Computed values

crystal  space group  system  theory  work function [eV]
KGa3Ge  I4mm  (100) surface  r2SCAN+rVV10  3.44
Sr3Ni7N4(0 0 1) slab  Immm  -  DFT-r2SCAN  2.61
TaPt3(0 1 1) slab  Pmmn  -  r2SCAN+rVV10  5.35
pilsenite (Bi4Te3)  -  (10-17) facet  r2SCAN+rVV10  4.17